| Crystal | Symmetry | Theory | Remark | Formation energy [eV per atom] |
|---|---|---|---|---|
| SnGe2SeTe2 | Cm | PW91 | doubtful: it includes the strain energy of another functional's geometry | -0.17 |